Al2In3Ti3, thin (10-10)-oriented layer, about 13 Å thick (on the ordered crystal's own axes), with Ga for the outermost Al by r²SCAN → workfunction 3.92 eV
orthorhombic PdYMg [Pnma, no. 62], (001) facet, 8.6 Å film by r²SCAN → theoretical bandgap energy 0.00 eV
monoclinic Sn2Pd3Au2 [C2/m, no. 12], (001) facet, 19.6 Å film by OFR2 → theoretical bandgap energy 0.00 eV
hexagonal In5NiY3 [P-62m, no. 189], (10-10) facet, 19.1 Å film by HSE06 → theoretical bandgap energy 0.00 eV
monoclinic gold(III) phosphate [C2/c, no. 15], Pt replacing Au, 1 in 6 by HSE06 → lattice constant a 7.694 Å, lattice parameter b 6.001 Å, length of lattice vector c 7.740 Å, average distance from the dopant site to its 4 nearest neighbors 1.950 Å, volumetric strain based on volume per atom 0.273 %
orthorhombic Zn2Cd3Se2Te3 [Imm2, no. 44], (100) facet, 4.3 Å film by PET-OMat-S (machine-learned potential) → surface formation energy 0.16 J/m^2
tetragonal SnMg2SrSi [I4mm, no. 107] by BLYP (remark: doubtful: it includes the strain energy of another functional's geometry) → formation energy from the elements -0.36 eV atom⁻¹
tetragonal Au2Ti [I4/mmm, no. 139], W replacing Au, 1 in 18 by optPBE-vdW (remark: doubtful: it includes the strain energy of another functional's geometry) → substitutional energy 1.45 eV
trigonal Hf2ScBa3O9 [P-3m1, no. 164], neutral O vacancy (next to 1 Hf and 1 Sc), 30-atom cell by PBEsol → mean outward relaxation of the nearest neighbours around the defect 0.195 Å, displacement d_max of the most displaced host atom 0.307 Å
trigonal Si12Ge11S [P3m1, no. 156] by r²SCAN → lattice constant a 7.848 Å, length of lattice vector c 9.617 Å
monoclinic SnPd5 [C2/m, no. 12], (110) facet, 10.8 Å film by PBEsol → surface formation energy 1.75 J/m^2
triclinic In2Au2Ca [P-1, no. 2], Tl replacing In (5-fold site), 1 in 12 by HSE06 → substitutional energy 0.52 eV
AcZnPO [P4/nmm], (100) surface, 10.2 Å film by mBEEF → theoretical bandgap energy 1.43 eV
monoclinic Ba2GeSe4 [P21/m, no. 11], Fe replacing Ge, 1 in 4 by r²SCAN → substitutional energy 0.62 eV
orthorhombic AlNi4 [Imma, no. 74], (001) facet, 5.9 Å film by r²SCAN → total magnetic moment per atom 0.38 μ_B/atom
orthorhombic MoHfGe [Pnma, no. 62], (100) facet, 10.4 Å film by PBEsol → workfunction 3.41 eV
trigonal WPtSrO6 [P312, no. 149], neutral He in an interstitial position, 27-atom cell by HSE06 → theoretical largest eigenvalue gap in the neighborhood of the Fermi level 3.494 eV, theoretical E_LUMO − E_HOMO 3.494 eV
orthorhombic Zn8N4HF3 [C222, no. 21] by PBEsol (remark: doubtful: it relaxed to a cell whose proportions differ from the given one's by over 8%) → formation energy from the elements -0.56 eV atom⁻¹
InGa6Sb7 [P1], neutral Sb vacancy (site 2 of 7), 28-atom cell by AM05 → theoretical E_LUMO − E_HOMO 0.000 eV
orthorhombic Zn2CdMg3O6 [C222, no. 21], neutral Cd on the Zn site, 24-atom cell by DD-r2SCANH → theoretical largest eigenvalue gap in the neighborhood of the Fermi level 4.300 eV, theoretical E_LUMO − E_HOMO 4.300 eV
KLaHfZrO6 [Cm] by r2SCAN-L → directional harmonic mean hole mass ⟨1/m_h*⟩⁻¹ 2.540 m₀
In5Sb3S3 [Pmm2] by PET-OMat-S (machine-learned potential) → formation energy from the elements -0.26 eV atom⁻¹
hexagonal NiCa6Sb2 [P-62m, no. 189], (10-10) facet, 14.2 Å film by LDA → workfunction 2.97 eV
BaMgS2O8 [R-3] by PBEsol → Voigt–Reuss–Hill shear modulus 34.93 GPa, E_VRH 86.55 GPa, C11 117.3 GPa, C12 30.86 GPa